Computed values

Si in P21/m / rSCAN / calculated minimum direct band gap 0.400 eV [observed: Si (phase not stated): smallest direct gap = 3.4 eV (4.2 K, at the Γ point)]
orthorhombic PtGe, +1.5% equibiaxial strain in (100) / hybrid DFT (HSE06) / lowest ω_opt(Γ) (< 0 if imaginary) 42.18 cm-1
tetradymite-type Bi2Te2Se, shear strain of +1.8% between the [11-20] and [1-100] directions / GFN1-xTB (tight binding) / E_strain 0.759 meV/atom / shear stress component 0.477 GPa
InVO4 in F-43m / SevenNet-0 (machine-learned potential) / lowest ω_opt(Γ) (< 0 if imaginary) -67.57 cm-1
Zr2SiN in R-3m / MS0 / N(E) within ~0.2 eV of E_F 0.447 states/eV per atom / average Fermi velocity 5.892 10⁵ m/s
Mg2SnPbS2Se2 in Cm / hybrid DFT (HSE06) / formation energy -0.93 eV per atom
PtSbTe in Pmn21 / N12 / N(E) within ~0.2 eV of E_F 0.511 states/eV per atom
magnesium beryllium selenide MgBeSe2 in Cm / DFT (PBEsol) / hole eff. mass (directional harmonic avg.) 0.465 m0
BN in F-43m, ε = +3.6% along [111], all other strain components zero / hybrid DFT (HSE06) / calculated bandgap 5.71 eV [observed: unstrained BN (cubic, F-43m): band gap = 6.5 eV]
cesium lithium gallium chloride Cs2LiGaCl6 in P-3m1 / LDA (VWN) / calculated minimum direct band gap 3.220 eV
Cs5F4Cl in C2/m / r2SCAN+D3(BJ)-ATM / low-frequency dielectric constant 9.3
η-Ti3N2 in R-3m / hybrid DFT (HSE06) / C33 480.7 GPa / C44 135.4 GPa / Poisson's ratio (Hill) 0.225 / longitudinal sound velocity v_l (polycrystalline) 9.278 km/s / isotropic aggregate V_S 5.530 km/s / Debye temperature from elastic constants 820.7 K
beryllium zinc oxide Be3ZnO4 in I-42m / DFT-LDA / average volume per atom 7.7 Å^3/atom
intermetallic NbMo in Imma / DFT (PBEsol) (remark: without LO-TO splitting) / top zone-centre optical mode 257 cm-1
SnSe in I4/m / revTPSS / calculated bandgap 0.87 eV [observed: SnSe (phase not stated): band gap = 0.9 eV (indirect, bulk)]
Cd4RbP2As in R-3m / BEEF-vdW (remark: without LO-TO splitting) / top zone-centre optical mode 252 cm-1